According to r2SCAN+rVV10, Gd-substituted Ga0.75Sc0.25N in the rocksalt structure (Gd cation-site fraction 2.08%) (fully relaxed Ga35Sc12GdN48 supercell, one special quasi-random structure) (remark: not checked against measurements) has a cell parameter a of 4.311 angstrom.